Calculated properties

Compound & Case & Theory & Remark & TS bond length of the reacting H–F pair [Å] & TS bond length of the reacting W–O pair [Å] & TS bond length of the reacting O–H pair [Å] & TS bond length of the reacting W–F pair [Å] \\
\hline
amorphous Al2O3 with 7.2 OH per nm² & reaction O-H* + WF6 → O-WF5* + HF at a full inhibitor layer of (dimethylamino)trimethylsilane (bound by SiMe3(NMe2) + H* → SiC3H9* + C2H7N; 2.7 per nm²), 1.11 nm² cell & r2SCAN+rVV10 & one patch of a glass that a learned potential made; the slab has a lower form & 1.08 & 1.91 & 1.35 & 2.10 \\